ordered MoS1.5Se0.5 in #6 was studied in PET-MAD-S 1.6 (machine-learned potential) (remark: doubtful: it includes the strain energy of another functional's geometry), where its ΔEf equals -0.92 eV/atom.
GeO2Zn in #99 (at the lattice parameters of PtGeO2) was studied in rev-vdW-DF2 (remark: doubtful), where its hole effective mass mh* harmonically averaged over directions equals 0.680 m_0.
AlCuMoNi in #47 (-1% biaxial strain parallel to (001)) was studied in AM05, where its calculated energy gap equals 0.00 eV.
ScAl3O6 in P-3m1 was studied in HSEsol, where its calculated min. direct gap equals 5.759 eV.